| Compound | Space group | Case | Functional | Remark | Result |
|---|---|---|---|---|---|
| beta-Ga2O3 | C2/m | Cl on O's site next to Zn on Ga's site, charge +1, spin 1/2, on the Ga site with 4 O at a mean 1.84 Å and the O site with 3 Ga at a mean 1.91 Å, about C1 symmetry, nucleus: Ga with 4 O at 1.82 to 1.90 Å, 1.9 Å from the atom with the most spin | r²SCAN on HSE06 geometries | - | ⁶⁹Ga quadrupolar coupling constant C_Q 26.4 MHz; net spin within the atom's Voronoi cell -0.004 electrons |
| amorphous In-Zn oxide (In:Zn = 1:3) | - | O atom (bonded to 1 In and 3 Zn; 3.54 Å from the defect) at interstitial H (charge +1; as a hydroxyl; nearest metals Zn at 2.3 Å, In at 2.5 Å, In at 2.5 Å, In at 2.7 Å and In at 2.8 Å) | r2SCAN | such values missed their lab check; a learned potential made the glass | NQCC C_Q for ¹⁷O -2.11 MHz; asymmetry parameter of the nuclear quadrupole interaction 0.61 |
| 2H-AlN | - | defect pair of a H interstitial and substitutional Ga on the Al site, charge 0, spin 1/2, about Cs symmetry, nucleus: H with 3 Al at 1.97 Å and 3 N at 2.11 to 2.12 Å, part of the defect and with the most spin | HSE06 | this charge is never the stable one | A_iso(¹H) 1163 MHz; ¹H dipolar hyperfine coupling T (A∥ = a_iso + 2T) -0.18 MHz; net spin within the atom's Voronoi cell 0.545 electrons; site-projected net spin of s character (PAW sphere) 0.304 electrons; integrated p spin density inside the atomic PAW sphere 0.002 electrons |
| an extra F atom in amorphous Ti35Al15N50 | - | mean over cells, most stable site half filled in equilibrium with ideal F2 gas | RPBE on rescaled r²SCAN geometries | not checked against measurements; a cell of the glass isn't fully settled; a most stable site has a host atom moved to another place, and a lower one may have been missed; a learned potential made the glass | common logarithm of the gas pressure p (bar) at 25 °C -141.8; common logarithm of the gas pressure p (bar) at 100 °C -111.6; common logarithm of the gas pressure p (bar) at 400 °C -58.0 |
| InSb (F-43m) with As on 3.12% of the Sb sites (4.5×10²⁰ cm⁻³) | - | periodic array of neutral dopants, at the undoped r2SCAN+rVV10 lattice, no spin-orbit coupling | LAK on r²SCAN geometries | not checked against measurements | VBM energy of the doped crystal relative to the pristine VBM, after alignment at the host cores -0.018 eV; unfolded spectral weight of the valence band maximum 99 %; percentage contribution of arsenic to the valence band maximum (VBM) 1.2 %; CBM shift upon doping, with host-core alignment -0.081 eV; band-unfolding weight of the CBM state 96 %; projection of the CBM state onto As 2.0 % |
| (Gd + F)-doped rutile TiO2 (16-f.u. cell, 1 Ti replaced with Gd, 1 O replaced with F) | - | lowest arrangement found, stress-free, space group Cm, the ideal rutile cell's axes a ≤ b | r²SCAN+rVV10 | not checked against measurements; the rutile cell can't hold a distortion that may lower it; undoped rutile TiO2 comes out much too soft; includes local shifts around the defects | mean polar displacement Δ_Ti along a 0.033 Å; mean polar off-centring of titanium along the b axis 0.018 Å; average polar displacement of Ti along c 0.000 Å |
| C-type (bixbyite) In2O3(111) without adsorbates | - | surface In atom (bonded to 4 O, and to 2 F of the adsorbate; 1.2 Å below the adsorbate-free surface's top heavy atom) beside reacted F2 (split into 2 × F (on In)), coverage 0.56 per nm² | HSE06 ΔSCF on r²SCAN+rVV10 geometries | its lab check passed, but had no case like this; its calibration, in a metal, may not carry over; other products may be lower | In 3d5/2 core-level binding energy (CLBE, from the surface's pre-adsorption vacuum level, aligned to one measured peak) 450.11 eV |
| Ge(111) surface covered with adsorbed hydrogen | - | reaction GeCl4(g) + H* → GeCl3* + HCl(g) (exchange with a surface group; the two bonds swap partners) at a surface Ge atom, 1.25 nm² cell | r²SCAN+rVV10 | - | ZPE(separated products) − ZPE(separated reactants) -0.04 eV |
| hydroxylated m-HfO2(-111) with 2.3 terminal and 2.3 bridging OH groups per nm² | - | band of the O-H stretch of hydrogen-bonded OH bonded to two Hf (one mode per cell) at the reacting site before the step O-H* + InMe3 → O-InMe2* + CH4, 1.3 nm² cell | PBEsol | such values missed their lab check in r2SCAN+rVV10 | band position (harmonic approximation) 2687 1/cm |
| Mg_Al defect near the interface between amorphous Al2O3 and the amorphous InGa3Zn2O8 beneath it | - | 0.0 Å into the amorphous InGa3Zn2O8 from interface 1, at a site bonded to 5 O | TASK | one site in one model; one charge is only metastable; the glass itself may hold the carrier; involves a charge at which the stack's own anions bond to each other; the same calculation in HSE06 missed its lab check | (+1/0) charge transition level above the VBM of amorphous InGa3Zn2O8 -0.41 eV; (+1/-1) charge transition level above the VBM of amorphous InGa3Zn2O8 -0.32 eV |
| interstitial O near SiO2 on Si-strained Si0.75Ge0.25(001) | - | 1.9 Å into the amorphous SiO2 from interface 1, bonded to 1 Ge + 2 Si at charge +1, bonded to 2 Si at charge -2 | HSE06 | one site in one model; one charge is only metastable; not converged with the cell's size; this method missed its lab check | E_T,vert(-2→-1) − E_V(Si0.75Ge0.25) 0.96 eV; Franck-Condon shift in the final state of the -2 → -1 charge transition 0.30 eV; configuration coordinate displacement ΔQ for the -1/-2 transition 3.8 amu^½ Å |
| a shorted capacitor of polar (Pca21) Hf0.5Zr0.5O2 (001) between Nb-ended NbN(111) electrodes | - | 8 cation planes thick, ordered alloy, rock-salt NbN strained to fit the film, abrupt single-domain model, polarization counted from cubic fluorite | RPBE on r²SCAN+rVV10 geometries | the same calculation in r2SCAN+rVV10 missed its lab check; an electrode reconstructed; a band edge may be pinned at the Fermi level; electrons in the film probably pin an interface's barrier; includes any change in the interface's bonding | n-type SBH difference between polarization states (away from minus toward the electrode) 0.49 eV |
| Al3Ir | P6_3/mmc | unsupported nanowire of diameter 0.85 nm with its axis along [2-1-10], made, 16 atoms per repeat, as Al12Ir4, 300 K, current along the wire | r2SCAN | not checked against measurements; partly reconstructed from the ideal cut | ballistic conductance at E − E_F = -0.2 eV 1.42 G₀; ballistic conductance at E − E_F = -0.1 eV 2.79 G₀; ballistic conductance at E − E_F = +0.1 eV 4.62 G₀; ballistic conductance at E − E_F = +0.2 eV 4.07 G₀ |
| α-AlF3(01-12) at the pentacoordinated surface site | - | reaction Al(OH)3* → Al vacancy + Al(OH)3(g) at a top Al atom (originally bonded to 5 F), 1.92 nm² cell | rev-vdW-DF2//r²SCAN+rVV10 | not checked against measurements | etch product desorption energy 5.50 eV |
| RhSi | Pnma | I trapped at a vacancy of Si, I next to 6 Rh and 4 Si | r2SCAN | not checked against measurements; the lowest interstitial has a host atom off its site, which may take a high barrier to reach; the small cell strains the interstitial, raising its energy | E_b of interstitial I to the vacancy (no ZPE, E_b > 0 for attraction) 5.30 eV; interstitial I–vacancy binding energy including zero-point energy (positive = attractive) 5.30 eV |
| Co | P63/mmc | under a constant hydrostatic pressure of 4 GPa, in tension along [0001], other stresses relaxed, stress and strain counted from the hydrostatic state | PBEsol | past the first instability in PBEsol | Cauchy stress at 27.5% tensile strain 44.5 GPa; Cauchy stress at 30% tensile strain 44.4 GPa; Cauchy stress at 32.5% tensile strain 44.1 GPa; Cauchy stress at 35% tensile strain 43.6 GPa |
| a-SnO2 with interstitial H | - | Fermi level at the conduction band minimum, against ½H2 | DD-PBE0 | a learned potential made the glass; not checked against measurements | SD over samples of the formation energy at the ground-state site, q = +1 0.12 eV; inter-sample SD of ΔE_f at the energetically preferred site in the -1 charge state (only the hydride included in the -1 state) 0.24 eV |
| first transition state (TS1) of Si–Ge bond cleavage by H2O, assisted by NH3, in the Si(OH)3-GeH3 cluster model of SiGe in water | - | 3 further explicit waters, etchant at 1 mol/L, associative path; at this point: Si-O forms | B3LYP-D4/C-PCM | - | r(Si–Ge_leaving) 2.382 Å; abs(ν_imag) 104 1/cm; forming Si–O bond distance 2.222 Å; angle θ between the incipient bond and the bond to the leaving group (LG) 81 deg |
| rearranged form of bare C54-TiSi2(001), after adsorbing 3.8 S per nm² | - | 1.57 nm² cell | r²SCAN+rVV10 | a rebuilt layer, which a real surface needn't reach; from a provisional projection | mean Ti–S ICOHP for added S bonded to 2 Si and 2 Ti -1.30 eV; mean S–Ti BO from ICOBI for added S bound to 2 Si and 2 Ti 0.27; mean S-Si ICOHP for added S bonded to 2 Si and 2 Ti -5.08 eV; average ICOBI bond order of the S–Si bonds of added S bonded to 2 Si and 2 Ti 0.69 |
| V_O in a-Ga-Zn-O (Ga:Zn = 5:1) | - | - | HSE06 (relaxed in HSE06) | a learned potential made the glass; not checked against measurements | standard deviation across sites of the minimum activation energy for a single vacancy jump, in the +2 charge state 0.37 eV |
| SnS-type PbGeS2 monolayer, GeS side up and PbS side down | - | relaxed from a polar start | r²SCAN+rVV10 | not checked against measurements; another form is lower than the polar one | shortest Pb–S bond length for 5-coordinate Pb 2.65 Å; largest Pb–S interatomic distance for Pb with 5 neighbours 3.13 Å; shortest Ge–S bond length for 5-coordinate Ge 2.40 Å; largest Ge–S interatomic distance for Ge with 5 neighbours 3.40 Å |
| the reaction Cu(hfac)* + H* → Cu* + Hhfac* on Al/Cu-terminated η2-CuAl(001) (axes b < c < a) | - | Hhfac: hexafluoroacetylacetone (enol), hfac: hexafluoroacetylacetonate | optB88-vdW//rev-vdW-DF2 | this method puts whole depositions too far uphill | ΔE_rxn (species adsorbed separately) 0.52 eV |
| bare Cu(111) | - | Al atom (bonded to 3 Cl, and to 3 Cu of the surface) of intact adsorbed Al2Cl6, coverage 1.14 per nm² | r²SCAN ΔSCF on r²SCAN+rVV10 geometries | its lab check passed, but had no case like this; partly dissociated, with a bond stretched by over 18%; its calibration, in a metal, may not carry over; at best metastable, as a reacted form is lower | Al 2p3/2 BE (vs. E_F, one-point calibration to experiment) 74.09 eV |
| tetragonal (P42/nmc) Hf0.5Zr0.5O2 with Al on 3.12% of the cation sites and P on 3.12% of the cation sites | - | stress-free, one quasi-random Hf15Zr15AlPO64 cell | HSE06 on r²SCAN+rVV10 geometries | not checked against measurements; the tetragonal cell is distorted, and is tetragonal only on average | calculated band gap (counting any defect levels) 5.78 eV |
| amorphous SiO2 with one OH group to six Si (modelled as Si36O75H6) | - | reaction Si-O + HBr → Si-Br + H-O of one molecule with one Si-O bond, at one 1.64 Å bond picked for a low transition state, with the attacked Si bonded to 4 O, and the leaving O to 2 Si at an angle of 125° to the bond | PBE0-D3(BJ) on r²SCAN+rVV10 geometries | the glass is a bond-switching model; the highest of 2 saddles; a higher saddle may lie on the way | calculated E_g(Γ) at the transition state 6.79 eV |
| corundum (Al2O3) | - | defect pair of a H interstitial and substitutional Si on the Al site, net spin 1 μB at charge -1 and 0 μB at charge -2, in a metastable form at charge -2 | HISS + one-dimensional multiphonon theory with HSE06 coupling | such values missed their lab check badly, and real capture can be far faster | direct multiphonon electron capture cross-section at 300 K, charge state -1 2.4e-16 cm² |
| Si vacancy near the interface of a HfO2/SiO2 stack on Si(110) | - | 2.8 Å into the Si from interface 1, the upper (110) face of Si against SiO2, at a site bonded to 4 Si | HSE06 | one site in one model; one charge is only metastable; this method missed its lab check | ε(0/-1) − E_VBM, Si 1.42 eV; depth of the (0/-1) transition level below the Si conduction band edge -0.30 eV; (0/-1) charge transition level above the VBM of amorphous SiO2 4.97 eV; thermodynamic transition level (0/-1), energy below the conduction band minimum of amorphous SiO2 2.50 eV; (0/-1) charge transition level above the VBM of amorphous HfO2 4.28 eV; thermodynamic transition level (0/-1), energy below the conduction band minimum of amorphous HfO2 1.27 eV |
| hydroxylated wurtzite ZnO(0001), with 5.6 bridging OH per nm² | - | reaction O-H* + AlMe2(OiPr) → O-AlMe(OiPr)* + CH4 (first ligand exchange), 1.08 nm² cell | HSE06-D3(BJ)//r²SCAN+rVV10 | not checked against measurements; the polar slab has an unscreened field | pre-reaction adsorption energy, negative when bound -3.17 eV; energy of the separated products relative to the separated reactants -3.51 eV; reaction energy for the lowest-energy site found, between separated reactants and separated products -3.99 eV; reaction energy ΔE, separated reactants → adsorbed products (before desorption) -3.80 eV; product desorption energy 0.29 eV |
| anatase TiO2 | I4_1/amd | substitutional Bi on the Ti site, charge -1, atom: Ti with 6 O at 1.91 to 2.01 Å, 3.2 Å from the defect | HSE06 ΔSCF on r²SCAN geometries | such values missed their lab check, which had only other elements | Ti 2p binding energy shift with respect to the pristine bulk -0.64 eV |
| zinc-blende SiC | - | defect pair of substitutional B on the Si site and substitutional B on the C site, 3C polytype, charge -1, spin 1/2, about C3v symmetry, nucleus: C with 4 Si at 1.88 to 1.90 Å, 6.09 Å from the atom with the most spin, mean of 3 alike | r²SCAN on HSE06 geometries | - | net spin within the atom's Voronoi cell 0.012 electrons |
| Si(100)-(2×1):F with F–Si–Si–F dimers | - | N atom (bonded to 2 C and Zr; one of 2 alike) of intact adsorbed ZrCp(NMe2)3, coverage 0.85 per nm² | PBEsol ΔSCF on r²SCAN+rVV10 geometries | its lab check passed, but had no case like this; at best metastable, as a reacted form is lower | N 1s core-level binding energy (CLBE, from the surface's pre-adsorption vacuum level, aligned to one measured peak) 403.61 eV |
| CH4 adsorbed on fluorinated monoclinic ZrO2(001), with 7.5 bridging F per nm² | - | coverage 0.93 per nm², intact | r²SCAN+rVV10 | - | adsorbate charge state from Bader charge analysis (net charge, electron gain negative) 0.02 e; E_vac(after adsorption) − E_vac(before adsorption) -0.25 eV |